Simulation summary

DFT-LDA predicts that ilmenite-type MgSnO3 (R-3) (remark: doubtful: it includes the strain energy of another functional's geometry) has an energy of formation of -2.42 eV/atom.
r2SCAN meta-GGA predicts that MgZn₃S₃Se (Pm, #6) has an energy of formation of -1.10 eV/atom.
SCAN predicts that K3NaTe2 (P-4m2) has an energy of formation of -1.12 eV/atom.
DFT (PBEsol) gives ScVSi4 (F222) an energy of formation of -0.47 eV/atom.
DFT (PBEsol) predicts that an ultrathin sheet of ZrTe₅ (zirconium telluride) (remark: doubtful: it includes the strain energy of another functional's geometry) has an energy of formation of -0.47 eV/atom.
DFT-LDA gives Ga3AlO6 (R3) an energy of formation of -2.50 eV/atom.
DFT (PBEsol) predicts that InGa2Al3P6 (Cm) has an energy of formation of -0.44 eV/atom.
vdW-DF-cx gives LiAlF4 (P-43m) an energy of formation of -3.30 eV/atom.
DFT (PBE) gives In₂AlGaP₃As (Pm, #6) an energy of formation of -0.33 eV/atom.
SevenNet-l3i5 (machine-learned potential) predicts that corundum-type In₂O₃ (R3̄c, #167) has an energy of formation of -1.56 eV/atom. Experimentally, In2O3 (R-3c) has a formation enthalpy of -925.92 kJ/mol, or -1.9193 eV/atom (α, 298 K).
DFT (PBEsol) gives HfTiNbN3 (Imm2) an energy of formation of -1.71 eV/atom.
DFT-LDA gives NbSiAs (P4/nmm, #129) (remark: doubtful: it includes the strain energy of another functional's geometry) an energy of formation of -0.67 eV/atom.
PET-OMat-S (machine-learned potential) predicts that Sr4Ca4SnGe3 (Pm) has an energy of formation of -0.62 eV/atom.
SCAN gives LiAg (I41/amd) (remark: doubtful: it includes the strain energy of another functional's geometry) an energy of formation of -0.18 eV/atom.
PET-OMat-S (machine-learned potential) gives Ta₂W₂SSe₇ (Pm, #6) (remark: doubtful: it includes the strain energy of another functional's geometry) an energy of formation of -0.68 eV/atom.
r2SCAN meta-GGA predicts that a sheet of ScGaS3 (P3m1) (1 layer) (remark: doubtful: it includes the strain energy of another functional's geometry) has an energy of formation of -1.49 eV/atom.
DFT (PBEsol) gives Ta₅NbC₆ (tantalum niobium carbide) (C2/m, #12) an energy of formation of -0.67 eV/atom.
DFT (PBEsol) predicts that ullmannite-type NiSbSe has an energy of formation of -0.35 eV/atom.
PBE+D3 predicts that CuInSTe (I2₁2₁2₁, #24) (remark: doubtful: it includes the strain energy of another functional's geometry) has an energy of formation of -0.37 eV/atom.
PBE+D3(BJ) gives In2Ga5P7 (R3m) (remark: doubtful: it includes the strain energy of another functional's geometry) an energy of formation of -0.32 eV/atom.
RPBE gives ScVC₂ (scandium vanadium carbide) (R3̄m, #166) (remark: doubtful: it includes the strain energy of another functional's geometry) an energy of formation of -0.47 eV/atom.
optB86b-vdW predicts that an ultrathin sheet of ordered Sn₀.₅Ge₀.₅Se₂ (P2/m, #10) (1 layer) (remark: doubtful: it includes the strain energy of another functional's geometry) has an energy of formation of -0.14 eV/atom.
PET-OMat-S (machine-learned potential) gives Ca₂Si₂As₂PBr₃ (Cm, #8) an energy of formation of -0.70 eV/atom.
SevenNet-0 (machine-learned potential) predicts that YGaO₃ (yttrium gallium oxide) (R3̄c, #167) has an energy of formation of -2.68 eV/atom.